DFT results

When the (012) face of C9H10AgNO2 (No. 4) (outermost layer H (out of CNH3), subsurface CH2 (out of Ag2C3H2), a half layer of C, 2 C, CH3 (out of CH4), CH, 2 H (out of CH2), O, 2 H, CNH2 (out of CNH3) and CH, from the bulk band edges) is calculated with r²SCAN+rVV10, the E_vac − E_VBM is 5.42 eV. When interstitial Zn (Zn_i) in Sb2SrZn2 (No. 164) (in the growth that favours it most) is calculated with r²SCAN+rVV10 with HSE06 band edges (remark: further charges may be stable), the energy of formation for net charge +2 with the electron chemical potential at the VBM is 2.02 eV, the energy of formation for net charge +1 with the electron chemical potential at the VBM is 1.52 eV and the energy of formation for net charge 0 with the electron chemical potential at the VBM is 1.63 eV.